First-principles data

According to r2SCAN, rhombohedral LiNbO3 (lithium niobate) (space group R3c) (structure type LiNbO3, tensile axis ∥ [10-10], other σij = 0) has a shortest interatomic distance d(Li–O) at the highest stress for pairs that were neighbours before straining of 2.04 Å, a max. Li-O interatomic distance at max. stress (zero-strain neighbor list) of 2.42 Å, a shortest interatomic distance d(Nb–O) at the highest stress for pairs that were neighbours before straining of 1.82 Å and a max. Nb-O interatomic distance at max. stress (zero-strain neighbor list) of 2.42 Å. According to r2SCAN, rhombohedral LiTaO3 (lithium tantalate) (space group R3c) (structure type LiNbO3, shear plane (0001), shear direction [-1100], other σij = 0) (remark: past the first instability in r2SCAN) has a shortest interatomic distance d(Li–O) at the highest stress for pairs that were neighbours before straining of 1.97 Å, a max. Li-O interatomic distance at max. stress (zero-strain neighbor list) of 2.60 Å, a shortest interatomic distance d(Ta–O) at the highest stress for pairs that were neighbours before straining of 1.85 Å and a max. Ta-O interatomic distance at max. stress (zero-strain neighbor list) of 2.42 Å.